First-principles data

1. tin(II) oxide (space group Pmn21), shear strain of +2.4% between the [100] and [001] directions: r2SCAN+rVV10 (remark: without LO-TO splitting) top zone-centre optical mode 527 cm-1